| formula | symmetry | functional | remark | highest-frequency Γ mode without LO–TO splitting [cm⁻¹] |
|---|---|---|---|---|
| ordered HgS0.5Se0.5 | No. 115 | Stillinger-Weber (force field) | without LO-TO splitting | 338 |
| YLuO3 | No. 155 | MACE-MPA-0+D3(BJ) (machine-learned potential) | without LO-TO splitting | 588 |